Calculations on As substituting for Si at the Σ9 (221)[1-10] symmetric tilt grain boundary in diamond-cubic Si (substitutional on Si, 0.3 Å off the boundary plane, supercell charge +1, area per solute 1.33 nm²) with r2SCAN (remark: not checked against measurements; no finite-size charge correction) yield a segregation energy from a substitutional site in bulk Si (negative if bound) of -0.08 eV.